First-principles data

Within B3LYP-D4/C-PCM with no outer waters, [Hf(C<sub>9</sub>H<sub>6</sub>NO)(OH)<sub>3</sub>(H<sub>2</sub>O)] dissolved in water (distorted octahedral, singlet, ligand bound by 1 phenolic O and 1 ring N; ligand, in any protonation state: 8-hydroxyquinolinate) is found to have a Hf–O(phenolic) bond length of 2.111 Å, a length of the bond between Hf and the ring N of the ligand of 2.406 Å, a shortest bond distance r(Hf–OH) of 2.010 Å, a Hf–OH bond length (max) of 2.025 Å and a bond length R(Hf–OH₂) of 2.348 Å.